First-principles data

ScZrSnC in P-6m2 | r2SCAN+D3(BJ)-ATM | ΔEf: -0.91 eV per atom
Li2NiCu9 in P-3m1 | HSE | ΔEf: 0.00 eV per atom
WP2 in C2/m | PET-OMat-S (machine-learned potential) | ΔEf: -0.37 eV per atom
Na3InSb2 in P21/c | N12 | ΔEf: -0.24 eV per atom
AgP2F12 in P-1, two-dimensional (2D) nanosheet, 1 layer | r2SCAN+D3(BJ) | ΔEf: -2.44 eV per atom
YNi2Ga in P63/mmc | r²SCAN | ΔEf: -0.56 eV per atom
AgCuIn2Se2Te2 in C2 | r2SCAN+D4 (remark: doubtful: it includes the strain energy of another functional's geometry) | ΔEf: -0.42 eV per atom
BaPdZnSb2 in P4/nmm | r²SCAN (remark: doubtful: it includes the strain energy of another functional's geometry) | ΔEf: -0.76 eV per atom